First-principles data

compound & space group & functional & formation energy [eV atom⁻¹] \\
\hline
Cs$_{3}$CuO$_{3}$ & P$\bar{1}$, no. 2 & r2SCAN & -1.1 \\